We ran HSE06@PBE on NaAuF$_4$ (I4/mcm) (remark: doubtful) and found that its theoretical widest DOS gap near the Fermi level E$_F$ is 4.121 eV.
When sodium incorporated on the zirconium sublattice (Na$_\text{Zr}$) in Zr$_2$Co$_2$In (P4/mbm) (12.5% Na) is calculated with DFT-PBEsol, the near-Fermi-level density of states (DOS, window half-width ≈ 0.4 eV) is 1.049 states/eV per atom.
We ran DFT-PBEsol on alpha-Sr$_2$VO$_4$ (I4/mmm) and found that its net magnetic moment μ is 0.12 μB/atom.
When the (010) Na$_2$CoGaO$_4$ surface (C2/m) (4.4 Å film) is calculated with DFT-PBEsol, the surface energy σ is 1.50 J/m².
We ran DFT-r2SCAN on the (110) SnGe surface (F-43m) (4.3 Å film, hydrogen-capped) and found that its ionization potential (IP) is 5.04 eV.
We ran SevenNet-0 (machine-learned potential) on the (10-10) TiMoC$_2$ surface (R-3m) (4.4 Å film) and found that its surface energy σ is 3.32 J/m².
We ran r2SCAN+rVV10 on a film, in (100) orientation, of RuO$_2$ (about 9 Å thick, with Se for the outermost O) and found that its theoretical E$_{gap}$ is 0.00 eV.
When antimony incorporated on the tellurium sublattice (Sb$_\text{Te}$) (site 2 of 2) in W$_3$MoSe$_6$Te$_2$ (P3m1) (1 in 8) is calculated with MACE-MPA-0+D3(BJ) (machine-learned potential), the substitution energy is 0.12 eV.
When PrFe$_2$GaSb (I4mm) is calculated with SevenNet-l3i5 (machine-learned potential) (remark: doubtful: it relaxed to a cell whose proportions differ from the given one's by over 8%), the E$_{form}$ is -0.33 eV atom⁻¹.
We ran PET-MAD-S 1.6 (machine-learned potential) on Ti2CTe2 (I4/mmm) (remark: doubtful: it includes the strain energy of another functional's geometry) and found that its E$_{form}$ is -0.63 eV atom⁻¹.
When a neutral aluminum-on-scandium antisite defect (Al$_\text{Sc}$) in ScCu$_2$AlO$_4$ (C2/m) (32-atom cell, from the pure elements) is calculated with DFT-PBEsol, the defect formation energy is 1.14 eV.
We ran DFT-PBE on the (11-20) Cd$_3$S$_2$Se surface (P3m1) (4.3 Å film) and found that its surface energy σ is 0.25 J/m².
When the (100) GaB$_2$As$_3$ surface (Imm2) (7.2 Å film) is calculated with DFT-PBE, the ionization potential (IP) is 5.03 eV.
We ran DFT-r2SCAN on a neutral Hf vacancy in HfNbCN (P-6m2) (32-atom cell, from the pure elements) (remark: doubtful: it includes the strain energy of another functional's geometry) and found that its defect formation energy is 4.97 eV.
We ran DFT-PBE on chlorine incorporated on the tellurium sublattice (Cl$_\text{Te}$) (site 3 of 4) in WMoTe$_4$ (P2$_1$/m) (1 in 16) and found that its near-Fermi-level density of states (DOS, window half-width ≈ 0.4 eV) is 0.342 states/eV per atom.
When the (001) rock-salt PbTe surface (Fm-3m) (16.4 Å film) is calculated with DFT-PBEsol, the surface energy σ is 0.26 J/m².